DFT results

compound, space group, system, experimental value, theory, remark, result
wurtzite indium(III) antimonide(10-10) surface, No. 186, 12.0-Å-thick slab, InSb (F-43m): ionisation energy = 4.77 eV, GGA-PBEsol, -, ionization potential 4.55 eV
NiSi2, P-3m1, "(0001) surface, 10.6 Å film", NiSi2 (Fm-3m): work function = 5.03 eV, GGA-PBEsol, -, work function Φ 5.42 eV
AlInSc3N5(110) surface, No. 107, 4.5-Å-thick slab, -, GGA-PBEsol, -, calculated Eg 0.69 eV
B2AsSb(11-20) surface, No. 156, 5.3-Å-thick slab, -, SevenNet-0+D3(BJ) (machine-learned potential), -, surface energy σ 1.18 J m⁻²
VNbTaN3, No. 156, "hafnium atom occupying a tantalum lattice site, 1 of 4 replaced", -, r²SCAN, -, lattice constant a 2.901 Å; c-axis lattice parameter 8.408 Å; average of the 6 shortest interatomic distances from the doping site 2.239 Å; relative change in volume per atom 0.711 %
ordered Sn0.25Si0.25Ge0.5(11-20) surface, No. 160, 4.1 Å film with H-terminated surfaces, -, WC, -, E_surf with the bulk solid and H2 molecules as reference states 0.171 J m⁻²
MnZnCl4, -, sheet, -, PBE+U, -, total magnetic moment per atom 0.83 μB/atom
ordered Hf0.5Zr0.5N, No. 123, "neutral antisite zirconium on the hafnium sublattice, -0.8% biaxial strain in the (001) plane, 32-atom supercell", -, GGA-PBEsol, -, average displacement of first-nearest-neighbor atoms away from the defect site 0.036 Å; largest displacement of a host atom 0.038 Å
RuTaO4, No. 47, -, -, BLYP, -, average DOS within approximately ±0.4 eV of the Fermi level 0.585 states/eV per atom
alpha-CrSr2O4(001) surface, No. 139, 19.1-Å-thick slab, -, WC, -, average DOS within approximately ±0.2 eV of the Fermi level 0.413 states/eV per atom; spin polarisation of the electronic states near the Fermi level 96.48 %; largest local spin magnetic moment μ_spin 1.684 μB
Ti2Mo3, -, "(100) film, about 13 Å thick ({211} on the underlying cubic axes)", -, GGA-PBEsol, -, average DOS within approximately ±0.2 eV of the Fermi level 1.159 states/eV per atom
β-mercuric sulfide(110) surface, -, 6.3-Å-thick slab, -, WC, doubtful: it includes the strain energy of another functional's geometry, surface energy σ 0.39 J m⁻²